Computed values

* HfTi2SnO8 (P3m1): HSE06 (remark: doubtful: it includes the strain energy of another functional's geometry) energy of mixing from HfTi3O8 and HfSn3O8 in the P3m1 structure -12.66 meV/atom